DFT results

intermetallic La3Ag3Bi4 (#220) was studied in G0W0 with spin-orbit coupling, where its calculated Eg equals 0.5 eV.
Within HSE06 hybrid DFT, intermetallic RuGa3 (#136) is found to have a calculated Eg of 0.8 eV.
lutetium zirconium oxide (Lu2ZrO5) (#15) was studied in G0W0 with spin-orbit coupling, where its calculated Eg equals 6.4 eV.
Experiment gives CsBiS2 (γ) a band gap of 1.1 eV. Within HSE06 hybrid DFT, cesium bismuth sulfide (CsBiS2) (#166) is found to have a calculated Eg of 2.0 eV.